Relaxed structures from a DFT study of interstitial H at the Σ3 (112)[1-10] symmetric tilt grain boundary in diamond-cubic Si

They can include metastable forms and reference structures, such as a clean host or a free molecule. Learned potentials proposed many of the starting structures, and made any amorphous part.

A periodic cell (HSi224, charge +1), relaxed in r2SCAN:
225
Lattice="11.549 9.4297 0 -3.8497 9.4297 0 0 0 31.8957" pbc="T T T"
Si -2.783 10.237 0.077
Si 0.856 10.233 0.076
Si 4.917 10.236 0.078
Si 8.555 10.233 0.076
Si 2.884 11.451 0.434
Si 10.583 11.45 0.434
Si -0.962 11.688 0.487
Si 6.737 11.688 0.487
Si 0.891 6.305 1.673
Si 4.876 6.306 1.669
Si -2.191 8.6 1.709
Si 0.264 8.601 1.719
Si 5.509 8.6 1.71
Si 7.963 8.601 1.719
Si 4.741 15.735 1.672
Si 8.726 15.736 1.668
Si -0.969 2.977 2.66
Si 2.886 3.165 2.683
Si 2.885 5.563 2.725
Si 2.881 12.408 2.661
Si 6.736 12.595 2.683
Si 6.735 14.993 2.725
Si -0.969 5.356 2.764
Si 2.882 14.787 2.765
Si 0.984 2.318 3.799
Si 0.932 11.747 3.813
Si 4.834 11.748 3.801
Si 8.631 11.747 3.814
Si -2.815 9.393 3.851
Si 0.874 9.391 3.875
Si 4.886 9.394 3.853
Si 8.574 9.392 3.874
Si 2.891 8.618 4.891
Si 6.739 18.048 4.891
Si -0.972 6.203 4.978
Si 6.729 6.205 4.979
Si 2.885 6.261 4.967
Si 6.736 15.691 4.967
Si -0.984 8.571 5.064
Si 6.718 8.575 5.067
Si 0.96 3.1 6.009
Si 0.953 12.524 6.029
Si 4.812 12.532 6.011
Si 8.653 12.525 6.03
Si 4.799 5.449 6.086
Si 0.966 5.451 6.074
Si 4.817 14.883 6.075
Si 8.647 14.879 6.09
Si -0.978 11.726 7.115
Si 2.892 11.75 7.116
Si 6.722 11.733 7.122
Si 10.591 11.75 7.117
Si 2.902 9.389 7.157
Si 10.601 9.39 7.156
Si -0.991 9.368 7.264
Si 6.714 9.374 7.268
Si 0.962 6.235 8.295
Si 4.802 6.225 8.314
Si 0.977 8.585 8.272
Si 8.68 8.589 8.281
Si 4.817 15.67 8.296
Si 8.652 15.655 8.318
Si -2.918 8.574 8.377
Si 4.786 8.575 8.374
Si -0.952 3.106 9.325
Si 2.861 3.089 9.318
Si 2.898 12.539 9.324
Si 6.723 12.533 9.325
Si -0.958 5.472 9.431
Si 2.874 5.451 9.425
Si 2.894 14.905 9.425
Si 6.723 14.897 9.441
Si 0.958 11.712 10.339
Si 0.953 2.247 10.403
Si 4.808 11.676 10.39
Si 8.661 11.721 10.355
Si 0.962 9.368 10.481
Si 8.675 9.379 10.49
Si -2.909 9.344 10.64
Si 4.801 9.342 10.64
Si 2.847 6.241 11.663
Si -0.936 6.271 11.673
Si 6.767 6.286 11.664
Si -0.904 8.634 11.734
Si 2.809 8.597 11.724
Si 6.81 8.648 11.746
Si 6.707 15.707 11.68
Si 10.509 8.641 11.772
Si 0.913 12.617 12.468
Si 8.664 12.608 12.482
Si 0.952 2.982 12.588
Si 4.858 12.428 12.577
Si 0.954 5.341 12.725
Si 4.82 5.503 12.692
Si 4.802 14.786 12.713
Si 8.659 14.926 12.706
Si 2.804 11.679 13.452
Si -0.902 11.833 13.723
Si 6.832 11.838 13.727
Si 10.504 11.845 13.719
Si 2.156 9.447 13.875
Si -0.3 9.535 13.899
Si 7.428 9.546 13.912
Si 9.891 9.555 13.92
Si 4.752 5.455 15.042
H 2.757 12.215 14.977
Si 4.867 14.726 15.048
Si 0.957 5.276 15.063
Si 8.666 14.856 15.056
Si -1.01 4.021 15.471
Si 2.915 4.007 15.478
Si 6.801 13.438 15.482
Si 2.849 13.696 15.662
Si -0.868 8.605 16.029
Si 2.772 8.615 16.03
Si 6.839 8.607 16.029
Si 10.48 8.61 16.031
Si 0.952 7.153 16.444
Si -2.894 7.382 16.393
Si 4.804 7.403 16.4
Si 8.659 7.159 16.454
Si -1.035 3.105 17.625
Si 2.945 3.107 17.639
Si 6.803 12.53 17.639
Si -0.281 10.241 17.675
Si 7.43 10.233 17.682
Si 9.884 10.239 17.671
Si 2.171 10.259 17.657
Si 2.815 12.564 17.714
Si 0.953 6.25 18.642
Si 4.803 6.446 18.631
Si 8.66 15.86 18.622
Si 0.951 3.851 18.69
Si 4.83 13.29 18.72
Si 8.662 13.481 18.731
Si 4.81 15.684 18.654
Si 4.781 4.069 18.761
Si -0.942 7.094 19.776
Si 2.848 7.107 19.763
Si 6.758 7.096 19.78
Si -0.885 9.45 19.835
Si 2.805 9.464 19.807
Si 6.817 9.45 19.84
Si 10.507 9.45 19.815
Si 6.713 16.527 19.768
Si 0.951 0.795 20.857
Si 0.954 3.151 20.932
Si 4.802 10.223 20.857
Si 8.663 12.633 20.946
Si 0.969 10.268 21.03
Si 8.675 10.264 21.035
Si 0.954 12.637 20.966
Si 4.811 12.578 20.953
Si 2.865 3.964 22.049
Si -0.963 6.314 21.993
Si 2.876 6.316 21.974
Si 6.737 6.314 21.996
Si 6.73 15.738 21.977
Si -0.957 3.96 22.056
Si 2.892 13.391 22.062
Si 6.731 13.387 22.051
Si 0.965 7.106 23.088
Si 4.797 7.088 23.081
Si 8.668 7.104 23.088
Si -2.912 9.448 23.121
Si 4.786 9.447 23.123
Si 8.649 16.518 23.08
Si 0.978 9.464 23.232
Si 8.678 9.463 23.235
Si 6.71 10.248 24.244
Si -0.99 10.251 24.242
Si -0.961 3.179 24.283
Si 2.873 3.17 24.267
Si 2.905 10.26 24.344
Si 10.605 10.26 24.344
Si 2.888 12.609 24.288
Si 6.728 12.597 24.268
Si 0.972 6.303 25.291
Si 4.791 6.298 25.287
Si 4.822 15.732 25.291
Si 8.642 15.727 25.287
Si 0.965 3.939 25.407
Si 4.796 3.932 25.396
Si 4.818 13.368 25.406
Si 8.649 13.361 25.397
Si -0.97 7.115 26.311
Si 6.729 7.114 26.311
Si 2.884 7.154 26.36
Si -0.984 9.456 26.449
Si 6.734 16.584 26.359
Si 6.715 9.455 26.451
Si 2.892 9.485 26.607
Si 10.592 9.485 26.606
Si 0.989 3.126 27.644
Si 0.925 12.555 27.637
Si 4.84 12.555 27.643
Si 8.625 12.554 27.637
Si -2.821 10.193 27.726
Si 0.881 10.191 27.701
Si 4.878 10.193 27.726
Si 8.581 10.191 27.701
Si -0.967 6.226 28.437
Si 6.732 6.226 28.437
Si 2.884 6.417 28.544
Si 6.733 15.846 28.543
Si -0.968 3.908 28.658
Si 2.884 4.057 28.679
Si 2.882 13.337 28.657
Si 6.734 13.487 28.678
Si -2.814 6.989 29.664
Si 0.881 6.988 29.662
Si 4.886 6.989 29.664
Si 4.731 16.417 29.661
Si -2.196 9.276 29.869
Si 0.268 9.276 29.86
Si 5.503 9.276 29.869
Si 7.967 9.276 29.86
Si -0.966 3.984 31.006
Si 2.884 4.137 31.015
Si 2.884 13.413 31.006
Si 6.734 13.567 31.014
Si 0.913 5.385 31.415
Si 4.855 5.384 31.414
Si 4.763 14.814 31.415
Si 8.704 14.814 31.414

A periodic cell (HSi224, charge +1), relaxed in r2SCAN:
225
Lattice="11.549 9.4297 0 -3.8497 9.4297 0 0 0 31.8957" pbc="T T T"
Si -2.775 10.259 0.066
Si 0.864 10.256 0.063
Si 4.924 10.26 0.067
Si 8.563 10.256 0.063
Si 2.892 11.473 0.424
Si 10.591 11.473 0.423
Si -0.954 11.709 0.475
Si 6.745 11.71 0.475
Si 0.9 6.331 1.66
Si 4.886 6.332 1.657
Si -2.181 8.625 1.697
Si 0.273 8.627 1.705
Si 5.52 8.625 1.696
Si 7.972 8.627 1.704
Si 4.75 15.761 1.66
Si 8.735 15.761 1.656
Si -0.959 3.006 2.647
Si 2.892 12.436 2.648
Si 2.897 3.193 2.669
Si 2.895 5.59 2.713
Si 6.746 12.624 2.668
Si 6.744 15.021 2.713
Si -0.959 5.385 2.753
Si 2.892 14.815 2.754
Si 0.995 2.348 3.785
Si -2.803 9.424 3.837
Si 4.901 9.424 3.835
Si 0.942 11.777 3.799
Si 4.846 11.779 3.786
Si 8.64 11.777 3.799
Si 0.886 9.422 3.858
Si 8.583 9.422 3.857
Si 2.906 8.65 4.868
Si 6.749 18.081 4.872
Si -0.961 6.238 4.966
Si 6.74 6.238 4.967
Si 2.898 6.294 4.953
Si 6.746 15.725 4.953
Si -0.97 8.607 5.05
Si 6.73 8.607 5.055
Si 0.973 3.136 5.993
Si 0.966 12.56 6.013
Si 4.826 12.567 5.995
Si 8.662 12.561 6.012
Si 0.978 5.486 6.06
Si 4.81 5.484 6.076
Si 4.829 14.918 6.064
Si 8.657 14.915 6.075
Si -0.948 2.359 7.096
Si 2.927 9.428 7.128
Si 10.607 9.43 7.132
Si -0.965 11.771 7.104
Si 2.907 11.788 7.097
Si 6.735 11.771 7.11
Si -0.975 9.412 7.248
Si 6.728 9.412 7.254
Si 1.004 8.622 8.233
Si 0.978 6.274 8.28
Si 4.817 6.265 8.303
Si -2.91 8.615 8.344
Si 8.694 8.628 8.268
Si 4.829 15.709 8.285
Si 8.659 15.696 8.302
Si 4.801 8.613 8.36
Si 2.881 3.143 9.306
Si -0.947 3.15 9.302
Si 2.92 12.581 9.302
Si 6.732 12.571 9.313
Si -0.948 5.516 9.411
Si 2.888 5.506 9.423
Si 2.908 14.946 9.417
Si 6.735 14.936 9.43
Si 0.98 11.768 10.322
Si 8.672 11.763 10.341
Si 0.964 2.301 10.372
Si 1.023 9.425 10.431
Si 4.821 11.721 10.384
Si 8.689 9.42 10.477
Si -2.914 9.4 10.597
Si 4.825 9.389 10.621
Si -0.881 8.678 11.609
Si -0.927 6.313 11.659
Si 2.867 6.309 11.665
Si 6.783 6.316 11.66
Si 2.843 8.672 11.734
Si 6.826 8.68 11.731
Si 6.712 15.744 11.671
Si 10.524 8.677 11.756
Si 8.668 12.648 12.471
Si 0.987 12.65 12.453
Si 0.938 3.038 12.554
Si 4.828 12.456 12.568
Si 0.966 5.398 12.709
Si 4.826 5.541 12.69
Si 4.819 14.815 12.715
Si 8.666 14.971 12.699
Si -0.153 9.733 13.624
Si 2.948 2.521 13.675
Si 2.828 11.89 13.697
Si 6.822 11.878 13.698
Si 10.507 11.875 13.704
Si 2.261 9.586 13.893
Si 7.433 9.587 13.897
Si 9.9 9.584 13.906
H -0.969 8.855 14.742
Si 0.951 5.282 15.046
Si 4.824 5.459 15.041
Si 4.818 14.728 15.053
Si 8.663 14.861 15.051
Si -1.011 4.033 15.467
Si 2.944 4.07 15.468
Si 2.848 13.481 15.459
Si 6.78 13.467 15.461
Si 2.77 8.63 16.029
Si 6.839 8.636 16.014
Si 10.457 8.632 16.028
Si -0.905 8.496 16.338
Si 8.646 7.168 16.435
Si -2.972 7.34 16.444
Si 4.814 7.413 16.379
Si 0.997 7.128 16.454
Si -1.037 3.117 17.621
Si 2.942 3.148 17.621
Si 6.797 12.548 17.617
Si 2.82 12.56 17.611
Si -0.249 10.3 17.713
Si 2.197 10.264 17.668
Si 7.424 10.253 17.671
Si 9.877 10.255 17.67
Si 4.812 6.451 18.608
Si 4.801 15.69 18.632
Si 0.947 3.854 18.689
Si 4.815 4.07 18.718
Si 0.963 6.247 18.662
Si 4.808 13.292 18.679
Si 8.654 13.471 18.731
Si 8.642 15.842 18.666
Si -0.941 7.1 19.779
Si 2.866 7.105 19.763
Si 6.759 7.106 19.768
Si 2.812 9.459 19.81
Si 6.816 9.46 19.827
Si 10.504 9.457 19.81
Si 6.689 16.531 19.775
Si -0.883 9.459 19.852
Si 0.945 0.802 20.856
Si 0.958 3.157 20.93
Si 4.806 10.234 20.851
Si 0.965 12.647 20.934
Si 4.806 12.59 20.921
Si 8.661 12.634 20.945
Si 0.983 10.277 21.031
Si 8.671 10.267 21.031
Si -0.957 3.967 22.049
Si 2.878 3.966 22.034
Si -0.959 6.321 21.995
Si 2.884 6.317 21.971
Si 6.738 6.324 21.984
Si 2.896 13.4 22.045
Si 6.723 13.393 22.035
Si 6.724 15.744 21.979
Si 0.973 7.114 23.082
Si 4.803 7.098 23.074
Si 8.664 7.111 23.087
Si -2.91 9.456 23.119
Si 4.79 9.458 23.115
Si 8.648 16.526 23.075
Si 0.983 9.473 23.231
Si 8.679 9.469 23.231
Si -0.987 10.26 24.236
Si 6.712 10.259 24.237
Si -0.958 3.19 24.276
Si 2.881 3.179 24.254
Si 2.911 10.273 24.337
Si 10.606 10.271 24.338
Si 2.892 12.621 24.273
Si 6.728 12.607 24.255
Si 0.977 6.315 25.284
Si 4.796 6.31 25.279
Si 4.823 15.742 25.287
Si 8.645 15.739 25.28
Si 4.802 3.943 25.385
Si 0.971 3.95 25.395
Si 4.819 13.379 25.397
Si 8.65 13.372 25.386
Si -0.966 7.128 26.301
Si 6.732 7.127 26.305
Si 2.889 7.168 26.351
Si -0.979 9.469 26.442
Si 6.719 9.469 26.444
Si 6.737 16.597 26.351
Si 2.897 9.499 26.599
Si 10.596 9.498 26.599
Si 0.995 3.141 27.634
Si 0.93 12.57 27.627
Si 4.844 12.57 27.635
Si 8.629 12.569 27.627
Si -2.817 10.208 27.717
Si 0.886 10.206 27.692
Si 4.882 10.208 27.719
Si 8.585 10.206 27.692
Si -0.962 6.242 28.428
Si 6.736 6.242 28.43
Si 2.889 6.433 28.534
Si 6.739 15.863 28.534
Si -0.963 3.924 28.646
Si 2.886 13.353 28.648
Si 2.889 4.074 28.668
Si 6.739 13.504 28.668
Si -2.808 7.007 29.653
Si 0.887 7.006 29.651
Si 4.89 7.007 29.655
Si 4.736 16.435 29.652
Si -2.19 9.294 29.86
Si 0.274 9.294 29.851
Si 5.509 9.294 29.861
Si 7.973 9.294 29.851
Si -0.959 4.004 30.995
Si 2.891 4.158 31.004
Si 2.89 13.434 30.996
Si 6.74 13.588 31.004
Si 0.92 5.405 31.405
Si 4.862 5.404 31.405
Si 4.769 14.834 31.405
Si 8.711 14.834 31.403

A periodic cell (HSi224, charge +1), relaxed in r2SCAN:
225
Lattice="11.549 9.4297 0 -3.8497 9.4297 0 0 0 31.8957" pbc="T T T"
Si -2.775 10.247 0.087
Si 0.865 10.245 0.085
Si 4.925 10.246 0.088
Si 8.563 10.243 0.082
Si 2.895 11.462 0.45
Si 10.591 11.462 0.443
Si -0.954 11.699 0.496
Si 6.745 11.698 0.496
Si 0.902 6.316 1.68
Si 4.888 6.316 1.678
Si -2.179 8.612 1.718
Si 0.275 8.613 1.728
Si 5.521 8.611 1.721
Si 7.975 8.613 1.728
Si 4.752 15.746 1.68
Si 8.737 15.747 1.675
Si -0.955 2.99 2.671
Si 2.901 3.178 2.692
Si 2.897 5.575 2.735
Si 2.9 12.42 2.681
Si 6.751 12.607 2.692
Si 6.747 15.006 2.733
Si -0.957 5.37 2.774
Si 2.895 14.8 2.776
Si 1 2.331 3.811
Si 0.947 11.76 3.825
Si 4.86 11.759 3.823
Si 8.645 11.759 3.823
Si -2.798 9.406 3.862
Si 0.889 9.405 3.884
Si 4.901 9.404 3.865
Si 8.588 9.404 3.884
Si 2.905 8.632 4.902
Si 6.756 18.062 4.9
Si -0.955 6.22 4.988
Si 6.743 6.217 4.991
Si 2.901 6.275 4.976
Si 6.751 15.706 4.975
Si -0.967 8.589 5.079
Si 6.734 8.588 5.08
Si 0.984 3.116 6.021
Si 0.972 12.54 6.04
Si 4.84 12.546 6.04
Si 8.674 12.541 6.04
Si 0.982 5.468 6.085
Si 4.812 5.464 6.101
Si 4.835 14.896 6.086
Si 8.662 14.895 6.096
Si -0.938 2.333 7.123
Si -0.956 11.749 7.136
Si 2.914 11.764 7.126
Si 2.918 9.404 7.167
Si 10.621 9.403 7.166
Si 6.763 11.741 7.157
Si -0.969 9.39 7.28
Si 6.728 9.381 7.284
Si 4.815 6.24 8.33
Si 0.986 6.256 8.304
Si 0.997 8.606 8.293
Si 8.7 8.596 8.283
Si 4.826 15.676 8.307
Si 8.669 15.674 8.323
Si -2.898 8.593 8.39
Si 4.797 8.59 8.391
Si -0.908 3.136 9.326
Si 2.892 3.119 9.339
Si 2.916 12.553 9.33
Si -0.941 5.498 9.435
Si 6.737 12.554 9.379
Si 2.906 14.92 9.445
Si 6.743 14.916 9.449
Si 2.888 5.483 9.456
Si 0.98 2.258 10.408
Si 0.984 11.734 10.363
Si 4.818 11.69 10.423
Si 8.744 11.688 10.37
Si 8.684 9.347 10.502
Si 0.988 9.391 10.502
Si -2.885 9.358 10.655
Si 4.801 9.36 10.654
Si -0.905 6.295 11.672
Si 2.865 6.296 11.693
Si 6.769 6.298 11.686
Si 6.806 8.658 11.75
Si 6.695 15.708 11.684
Si 10.532 8.647 11.783
Si -0.879 8.662 11.758
Si 2.821 8.658 11.786
Si 8.359 12.71 12.373
Si 1.013 12.636 12.479
Si 1.025 3.022 12.574
Si 4.781 12.449 12.595
Si 0.972 5.37 12.737
Si 4.821 5.52 12.718
Si 4.804 14.802 12.747
Si 8.688 14.969 12.725
Si -0.826 11.885 13.689
Si 2.812 11.851 13.745
Si 6.757 11.838 13.776
Si 9.857 9.542 13.913
Si -0.274 9.58 13.916
Si 2.19 9.564 13.931
Si 7.412 9.557 13.911
Si -0.512 2.175 14.154
Si 0.951 5.287 15.073
Si 4.795 5.436 15.066
Si 4.782 14.711 15.083
Si 8.629 14.847 15.066
H 0.483 1.647 15.163
Si 2.92 4.027 15.469
Si -1.035 4.057 15.491
Si 2.818 13.458 15.486
Si 6.746 13.462 15.5
Si -0.875 8.622 16.026
Si 2.764 8.611 16.04
Si 6.822 8.615 16.04
Si 10.444 8.59 16.032
Si 0.94 7.163 16.448
Si -2.904 7.394 16.387
Si 4.793 7.394 16.397
Si 8.631 7.15 16.46
Si -1.055 3.12 17.641
Si 2.938 3.109 17.626
Si 2.801 12.537 17.637
Si -0.286 10.243 17.681
Si 2.168 10.243 17.675
Si 7.418 10.242 17.687
Si 9.869 10.248 17.663
Si 6.785 12.537 17.652
Si 0.944 6.252 18.644
Si 4.799 6.436 18.625
Si 8.648 15.869 18.622
Si 0.947 3.854 18.686
Si 4.794 4.056 18.729
Si 4.789 13.28 18.698
Si 8.644 13.49 18.742
Si 4.788 15.677 18.657
Si -0.95 7.098 19.776
Si 2.845 7.096 19.764
Si 6.744 7.096 19.785
Si -0.895 9.453 19.838
Si 2.794 9.45 19.818
Si 6.803 9.451 19.843
Si 10.494 9.455 19.811
Si 6.694 16.529 19.763
Si 0.94 0.796 20.856
Si 0.946 3.152 20.93
Si 4.788 10.224 20.861
Si 0.952 12.637 20.945
Si 4.794 12.58 20.94
Si 0.962 10.267 21.035
Si 8.663 10.268 21.032
Si 8.649 12.638 20.954
Si 2.865 3.959 22.042
Si -0.97 6.317 21.994
Si 2.871 6.31 21.975
Si 6.728 6.315 22
Si 6.712 13.39 22.048
Si 6.721 15.742 21.975
Si -0.964 3.963 22.055
Si 2.881 13.391 22.058
Si 0.961 7.107 23.088
Si 4.789 7.09 23.084
Si 8.66 7.108 23.089
Si 4.78 9.45 23.126
Si -2.919 9.452 23.123
Si 8.641 16.521 23.081
Si 0.971 9.466 23.236
Si 8.671 9.467 23.235
Si -0.996 10.252 24.246
Si 6.703 10.252 24.247
Si -0.966 3.184 24.284
Si 2.87 3.171 24.264
Si 2.899 10.263 24.347
Si 10.599 10.264 24.345
Si 2.882 12.612 24.287
Si 6.719 12.601 24.267
Si 0.969 6.308 25.292
Si 4.787 6.302 25.291
Si 4.819 15.737 25.293
Si 8.638 15.732 25.288
Si 0.963 3.943 25.406
Si 4.792 3.935 25.398
Si 4.811 13.373 25.409
Si 8.643 13.366 25.396
Si -0.973 7.119 26.314
Si 6.726 7.118 26.315
Si 2.881 7.159 26.364
Si 6.731 16.589 26.363
Si -0.986 9.461 26.455
Si 6.713 9.46 26.455
Si 2.89 9.491 26.611
Si 10.59 9.491 26.61
Si 0.99 3.134 27.646
Si 0.925 12.561 27.641
Si 4.838 12.563 27.648
Si 8.624 12.562 27.639
Si -2.823 10.2 27.731
Si 0.88 10.198 27.705
Si 4.876 10.2 27.732
Si 8.58 10.198 27.705
Si -0.967 6.234 28.442
Si 6.732 6.233 28.444
Si 2.885 6.424 28.549
Si 6.735 15.854 28.548
Si -0.968 3.915 28.661
Si 2.884 4.065 28.684
Si 2.881 13.343 28.664
Si 6.734 13.494 28.684
Si -2.812 6.999 29.67
Si 0.882 6.997 29.667
Si 4.887 6.998 29.671
Si 4.732 16.426 29.667
Si -2.193 9.286 29.876
Si 0.272 9.286 29.867
Si 5.506 9.285 29.876
Si 7.97 9.285 29.866
Si -0.961 3.993 31.012
Si 2.889 4.147 31.021
Si 2.889 13.423 31.015
Si 6.739 13.577 31.021
Si 0.917 5.394 31.422
Si 4.86 5.394 31.422
Si 4.767 14.824 31.422
Si 8.709 14.823 31.42

A periodic cell (HSi224, charge +1), relaxed in r2SCAN:
225
Lattice="11.549 9.4297 0 -3.8497 9.4297 0 0 0 31.8957" pbc="T T T"
Si 0.99 0.825 0.04
Si 0.779 10.251 0.039
Si 4.84 10.254 0.039
Si 8.479 10.252 0.038
Si 2.807 11.469 0.397
Si 10.507 11.469 0.397
Si -1.039 11.706 0.449
Si 6.66 11.706 0.447
Si 0.814 6.325 1.634
Si 4.8 6.327 1.63
Si 4.664 15.755 1.634
Si 8.649 15.756 1.63
Si -2.268 8.621 1.674
Si 0.186 8.622 1.683
Si 5.432 8.621 1.673
Si 7.886 8.622 1.682
Si -1.047 3 2.622
Si 2.808 3.187 2.643
Si 2.802 12.43 2.621
Si 6.655 12.618 2.641
Si -1.046 5.38 2.728
Si 2.808 5.585 2.687
Si 2.804 14.809 2.727
Si 6.657 15.016 2.688
Si 0.907 2.342 3.76
Si -2.891 9.417 3.816
Si 0.796 9.415 3.838
Si 4.808 9.418 3.814
Si 8.495 9.416 3.838
Si 0.853 11.77 3.774
Si 4.755 11.772 3.76
Si 8.55 11.772 3.77
Si -1.051 6.231 4.942
Si 6.65 6.231 4.941
Si 2.808 6.287 4.929
Si 2.813 8.643 4.854
Si 10.512 8.645 4.856
Si 6.656 15.718 4.93
Si -1.06 8.601 5.033
Si 6.639 8.601 5.03
Si 0.882 3.129 5.969
Si 0.888 5.48 6.037
Si 0.875 12.553 5.989
Si 4.731 12.559 5.968
Si 8.564 12.556 5.983
Si 4.737 14.911 6.04
Si 4.72 5.477 6.05
Si 8.568 14.91 6.053
Si 2.793 2.331 7.081
Si 2.826 9.418 7.118
Si 10.52 9.419 7.122
Si 2.813 11.778 7.074
Si 6.639 11.763 7.082
Si 10.503 11.779 7.058
Si -1.065 9.402 7.235
Si 6.633 9.404 7.229
Si 0.905 8.617 8.242
Si 8.598 8.618 8.244
Si 0.885 6.269 8.257
Si 4.728 6.257 8.277
Si -2.993 8.61 8.347
Si 4.708 8.606 8.339
Si 4.734 15.698 8.261
Si 8.566 15.69 8.283
Si -1.063 3.149 9.259
Si 2.795 3.14 9.282
Si 2.82 12.568 9.28
Si 6.629 12.565 9.284
Si -1.038 5.516 9.393
Si 2.797 5.501 9.395
Si 6.663 5.505 9.397
Si 6.64 14.929 9.407
Si 0.858 2.268 10.292
Si 0.882 11.736 10.297
Si 8.566 11.751 10.311
Si 4.722 11.71 10.363
Si 0.907 9.398 10.455
Si 8.589 9.41 10.451
Si -2.99 9.375 10.62
Si 4.728 9.377 10.6
Si -1.035 6.322 11.64
Si 2.791 6.303 11.633
Si 6.69 6.311 11.639
Si 6.613 15.74 11.646
Si -0.963 8.689 11.711
Si 2.751 8.666 11.728
Si 6.728 8.674 11.709
Si 10.421 8.673 11.733
Si 0.567 3.141 12.389
Si 0.943 12.653 12.407
Si 8.517 12.651 12.432
Si 4.727 12.449 12.546
Si 0.883 5.438 12.702
Si 4.74 5.534 12.679
Si 4.725 14.808 12.695
Si 8.565 14.966 12.677
H 1.732 2.283 13.147
Si 2.745 11.862 13.686
Si 6.705 11.865 13.686
Si 10.317 11.871 13.704
Si -0.676 11.819 13.838
Si -0.285 9.492 13.906
Si 2.164 9.554 13.891
Si 7.328 9.575 13.876
Si 9.791 9.562 13.883
Si 0.878 5.264 15.032
Si 4.752 5.447 15.03
Si 4.735 14.724 15.032
Si 8.572 14.878 15.026
Si -1.105 4.044 15.445
Si 2.772 13.466 15.441
Si 6.699 13.468 15.439
Si 2.872 4.059 15.479
Si -0.924 8.59 16.019
Si 2.717 8.604 16.009
Si 6.765 8.622 15.997
Si 10.399 8.625 15.997
Si 0.902 7.141 16.42
Si 8.582 7.167 16.409
Si -2.972 7.4 16.359
Si 4.747 7.397 16.371
Si -1.111 3.113 17.595
Si 2.879 3.105 17.618
Si -0.334 10.237 17.648
Si 2.117 10.244 17.637
Si 7.352 10.251 17.644
Si 9.804 10.251 17.635
Si 2.746 12.54 17.592
Si 6.725 12.547 17.593
Si 0.89 6.245 18.618
Si 4.743 6.435 18.593
Si 4.733 15.686 18.605
Si 8.586 15.871 18.586
Si 0.88 3.849 18.659
Si 4.744 4.055 18.699
Si 4.734 13.287 18.651
Si 8.583 13.492 18.691
Si -1.012 7.097 19.738
Si 2.789 7.096 19.731
Si 6.69 7.101 19.742
Si 6.633 16.53 19.726
Si -0.954 9.452 19.805
Si 2.736 9.451 19.781
Si 6.742 9.457 19.8
Si 10.432 9.455 19.777
Si 0.878 0.795 20.82
Si 4.729 10.229 20.821
Si 0.881 3.151 20.9
Si 0.893 12.637 20.913
Si 4.732 12.586 20.893
Si 8.588 12.641 20.906
Si 0.903 10.268 20.998
Si 8.599 10.271 20.994
Si 2.808 6.312 21.941
Si 6.656 15.745 21.936
Si -1.031 3.965 22.018
Si 2.802 3.961 22.004
Si -1.034 6.319 21.956
Si 6.666 6.32 21.957
Si 2.822 13.396 22.019
Si 6.651 13.393 22.002
Si 0.896 7.11 23.05
Si 4.727 7.095 23.043
Si 8.596 7.111 23.05
Si 8.575 16.523 23.041
Si -2.985 9.453 23.085
Si 4.715 9.455 23.085
Si 0.906 9.468 23.199
Si 8.605 9.471 23.196
Si -1.035 3.187 24.245
Si 2.803 3.175 24.224
Si -1.063 10.256 24.206
Si 6.637 10.257 24.205
Si 2.816 12.617 24.246
Si 6.653 12.606 24.223
Si 2.833 10.268 24.306
Si 10.532 10.268 24.305
Si 4.719 6.307 25.249
Si 8.569 15.736 25.248
Si 0.899 6.311 25.253
Si 4.749 15.742 25.252
Si 0.894 3.947 25.366
Si 4.724 3.94 25.356
Si 4.744 13.377 25.366
Si 8.574 13.37 25.356
Si -1.043 7.124 26.272
Si 6.657 7.125 26.272
Si 2.811 7.165 26.321
Si 6.661 16.595 26.321
Si -1.057 9.466 26.413
Si 6.642 9.466 26.413
Si 2.819 9.496 26.569
Si 10.518 9.496 26.568
Si 0.916 3.138 27.605
Si 0.852 12.567 27.598
Si 4.766 12.568 27.605
Si 8.551 12.567 27.598
Si -2.896 10.205 27.688
Si 0.808 10.203 27.664
Si 4.804 10.205 27.688
Si 8.508 10.203 27.664
Si -1.041 6.24 28.4
Si 6.658 6.24 28.4
Si 2.81 6.43 28.505
Si 6.66 15.86 28.505
Si -1.042 3.921 28.619
Si 2.81 4.071 28.64
Si 2.808 13.351 28.618
Si 6.66 13.501 28.64
Si 0.807 7.003 29.624
Si 4.811 7.003 29.625
Si 8.507 7.003 29.624
Si 8.661 16.433 29.625
Si -2.271 9.29 29.832
Si 0.193 9.291 29.824
Si 5.429 9.29 29.832
Si 7.893 9.291 29.823
Si -1.041 4.001 30.968
Si 2.809 4.154 30.976
Si 2.808 13.43 30.968
Si 6.659 13.584 30.976
Si 0.837 5.401 31.378
Si 4.78 5.4 31.376
Si 4.687 14.831 31.377
Si 8.629 14.83 31.377
